Simulation summary

| Crystal | Symmetry | Theory | E_f [eV atom⁻¹] |
|---|---|---|---|
| Zn4PbGeO8 | C2/m | HSE06 | -1.4 |
| Sc2H2IBr3 | P3m1 | RPA@r2SCAN | -1.5 |